DFT results

formula & space group & system & theory & remark & result \\
\hline
Mg$_{2}$CdHgTe$_{2}$Se$_{2}$ & P1 & - & PET-OMAD-S (machine-learned potential) & - & volume 30.4 Å³ per atom \\
CdHg2Zn2Se5 & R3m & - & HISS & - & calculated smallest direct gap 1.119 eV; hole mass (harmonic mean over directions) 0.232 m_e \\
CrIr$_{7}$ & Fm$\bar{3}$m & point defect $\mathrm{Ni_{Cr}}$, on 1 of 4 sublattice sites & PBEsol & - & density of states within about 0.4 eV of the Fermi level 0.911 states/eV per atom; spin polarisation near the Fermi level 7.43 %; largest spin moment on one atom 1.474 μB \\
SrMoF$_{6}$ & Fm$\bar{3}$m & neutral point defect $\mathrm{V_{Sr}}$, 32-site supercell & TM & doubtful: the average over energy may be far from the value at the Fermi level itself, and can even change the other way & density of states within about 0.4 eV of the Fermi level 0.404 states/eV per atom \\
Fe$_{6}$GeSi & P4/mmm & point defect $\mathrm{Ru_{Fe}}$ (next to 8 Fe and 4 Ge), on 1 of 24 sublattice sites & PBEsol & - & lattice constant a 3.550 Å; lattice constant c 7.216 Å; mean distance from the doped site to its 12 nearest neighbours 2.573 Å; change in volume per atom 1.105 % \\
La$_{4}$Te$_{2}$SeS$_{5}$ & P1 & - & PBEsol & - & volume 24.7 Å³ per atom \\
HfZr$_{4}$C$_{5}$ & I4/mmm & (110)-oriented surface, 9.3-Å-thick slab & HISS & doubtful: it includes the strain energy of another functional's geometry & surface energy 1.84 J/m² \\
Sc$_{6}$Zn$_{5}$Sn & Cmmm & - & LDA (VWN) & - & density of states within about 0.4 eV of the Fermi level 0.777 states/eV per atom \\